Within r²SCAN on HSE06 geometries, the Nb–H complex (Nb(Zr)–H(i)) in baddeleyite (zirconia) (charge +1, spin 1/2, about C1 symmetry, nucleus: Zr with 7 O at 2.05 to 2.28 Å, 3.43 Å from the atom with the most spin) (remark: hardly checked against measurements for such a metal; the isotropic part lacks core polarization; in a test radical the isotropic part was over 25% off the all-electron value) is found to have a b(⁹¹Zr) (axial hf coupling, A∥ = a + 2b) of -0.31 MHz.